First-principles data

Task: estimate the DFT (r2SCAN) result for Mg2GeSiN4 (Pmn21, No. 31).
Answer: elastic constant (C44) 109 GPa, elastic constant (C55) 81.1 GPa and elastic constant (C66) 52.3 GPa